Computed values

With PBE+D3(BJ), we obtain for SnSSe (Cm) a cell volume per atom of 24.0 Å³/atom.

With vdW-DF-C09, we obtain for the neutral point defect V_Rb in AgMoRb2Cl6 (Fm-3m) (30-site supercell, all Δμ = 0 relative to the elemental phases) (remark: doubtful: it includes the strain energy of another functional's geometry) an energy of formation of 4.19 eV.

With GGA-PBEsol, we obtain for the (010) surface of RbKCu2O4 (Amm2) (4.7 Å film) a surface formation energy of 0.19 J/m^2.

Calculations on the (100) MnP-type platinum monogermanide surface (11.5 Å thin film) with GGA-PBE yield a vacuum work function of 4.84 eV.